According to r2SCAN, ScTc$_{4}$Zr [F-43m] has a logarithmic mean energy of the phonons that couple in r2SCAN of 12.7 meV, a London penetration depth without defects in r2SCAN of 60 nm, a coherence length without defects in r2SCAN of 8 nm, a spread of the superconducting gap over the Fermi surface in r2SCAN of 27 %, a product of λ and the phonons' mean square energy in r2SCAN of 441 meV² and a depairing current density without defects of 341 MA/cm².
According to r2SCAN, H$_{8}$Y$_{2}$Zr [R-3m] has a logarithmic mean energy of the phonons that couple in r2SCAN of 23.7 meV, a London penetration depth without defects in r2SCAN of 82 nm, a coherence length without defects in r2SCAN of 1399 nm and a product of λ and the phonons' mean square energy in r2SCAN of 1004 meV².
According to r2SCAN, C$_{4}$MgTa$_{3}$ [Pm-3m] has a logarithmic mean energy of the phonons that couple in r2SCAN of 26.4 meV, a London penetration depth without defects in r2SCAN of 51 nm, a coherence length without defects in r2SCAN of 93 nm, a spread of the superconducting gap over the Fermi surface in r2SCAN of 85 % and a product of λ and the phonons' mean square energy in r2SCAN of 1359 meV².
According to r2SCAN, H$_{4}$Li$_{4}$Rh [I4/m] has a logarithmic mean energy of the phonons that couple in r2SCAN of 42.7 meV, a product of λ and the phonons' mean square energy in r2SCAN of 2027 meV² and a thermodynamic critical field at 0 K of 0 mT.
According to r2SCAN, B1 HfN has a logarithmic mean energy of the phonons that couple in r2SCAN of 22.3 meV, a London penetration depth without defects in r2SCAN of 30 nm, a coherence length without defects in r2SCAN of 57 nm, a spread of the superconducting gap over the Fermi surface in r2SCAN of 51 % and a product of λ and the phonons' mean square energy in r2SCAN of 1196 meV².
According to r2SCAN, BaBiRa [I4/mmm] has a logarithmic mean energy of the phonons that couple in r2SCAN of 4.3 meV and a product of λ and the phonons' mean square energy of 9 meV².